Computed values

## single-silanol-terminated (101) surface of α-cristobalite SiO2 with a hydroxyl density of 4.9 nm⁻², etch step (*O)2Si(OH)2 + H2O(g) + NH3(g) → (*O)Si(OH)3 + *OH + NH3(g) (H2O breaking the Si-O back bond, with NH3 as the proton's relay; once the site has reacted with 1 H2O), A_cell = 1.63 nm²
HSE06-D3(BJ)//r2SCAN+rVV10 with a CCSD(T) cluster correction results
remark: r2SCAN+rVV10 missed its lab check on barriers; a higher saddle may lie on the way; the saddle covers only a later part of the step; the saddle covers only part of the step
Ea,rev (from adsorbed products): 0.55 eV

## Ba + OH dissociation channel of the isolated Ba(OH) molecule
r2SCAN-D4//ωB97X-D3(BJ) results
remark: not checked against measurements
bond cleavage energy at 0 K: 4.80 eV

## am-InGaZnO4, O atom (bonded to 1 In and 3 Ga; 2.88 Å from the defect) at interstitial H (charge +1; as a hydroxyl; nearest metals In at 2.5 Å, In at 2.7 Å, Ga at 2.7 Å, Ga at 2.9 Å and In at 3.1 Å)
HSE06 on r2SCAN geometries results
remark: such values missed their lab check; a learned potential made the glass
¹⁷O NMR quadrupolar coupling parameter C_Q: -2.41 MHz

## surface step SiH4* + Br* ⟶ SiH3* + HBr* on tetragonal MoSi2(112) terminated by Si
harmonic transition-state theory on RPBE//rev-vdW-DF2 results
log10 k_fwd (s⁻¹ per site, unit coverages) at 200 °C: -4.2
log10 k_fwd (s⁻¹ per site, unit coverages) at 300 °C: -1.5
log10 k_fwd (s⁻¹ per site, unit coverages) at 400 °C: 0.4
base-10 logarithm of the per-site reverse rate constant in s⁻¹ at 300 °C and unit coverages: 5.0

## a free-standing (001) film of 6 cation layers cut from polar orthorhombic (Pca21) ZrO2, polar axis c, 1×2 cell, with 3 × (F⁻ added on the positive face and O replaced by F on the negative face) per 53 Å² cell
HSE06 on r2SCAN+rVV10 geometries results
remark: not checked against measurements; includes the effect of the field from its faces' net charge; rough, as the bare film leaves this phase
reaction energy ΔEr of the bare film with HF, releasing H2O, per pair of charges placed on the faces (negative if exothermic): -2.393 eV

## parallel bilayer of H-MoTe2 with its upper layer shifted 1/6 of the cell's long diagonal from AbA AbA stacking, at -1% biaxial strain, sites lettered from the bottom, anions in capitals, AbA BcB is at 1/3
r2SCAN+rVV10 results
remark: not checked against measurements
stacking energy relative to AbA BcB: 50.20 meV per unit cell
interlayer spacing d (between the facing atomic planes): 3.991 Å
potential step (top vacuum minus bottom vacuum): -7.6 mV

## ring ligand loss from adsorbed Ta(cyclo[CCHCHCHCH])(CO)4 to give Ta(CO)4* and cyclo[CCHCHCHCH]* on the Al termination of Al3Ta(110)
r2SCAN+rVV10//rev-vdW-DF2 results
remark: this method puts whole depositions too far uphill
ΔEr (each adsorbed species calculated separately): 0.16 eV

## substitutional O at the Si site 4.4 Å below the Co/Si-terminated CoSi(100) surface, O moves off-site on relaxation
rev-vdW-DF2 results
remark: this method missed its lab check on pure metals; the clean slab may be magnetic
E_f(O_Si) referenced to H2O(g) − H2(g) and solid Si: 3.86 eV